Calculated properties

titanium molybdenum nitride (Ti3MoN2) (Imm2), neutral Mo_Ti defect (site 3 of 3), biaxial ε∥ = -3% on (001) ≡ {001}_tet, 30 atoms/cell, μi from the pure elements; r2SCAN; formation energy 1.85 eV
(11-20)-oriented SnMgCS surface (R3m), 3.8-Å-thick slab; PBE+D3; electron affinity χ 4.33 eV